* orthorhombic ScAgGa2 [Pnma, orthorhombic]: r2SCAN meta-GGA CIELAB lightness L* 81, a* coordinate in CIELAB color space -2, CIE 1976 b* coordinate 1, C* value in CIELAB color space 2
* triclinic CuTi(PO4)2 [P1, triclinic]: r²SCAN+U E_form -2.4 eV atom⁻¹
* monoclinic Ti6VS12 [C2/m, monoclinic]: r2SCAN meta-GGA NN Ti–S separation 2.37 angstrom, NN V–S separation 2.46 angstrom
* triclinic C12H30N4O4 [P-1, triclinic]: r²SCAN+rVV10 electron band mass 2.40 m_e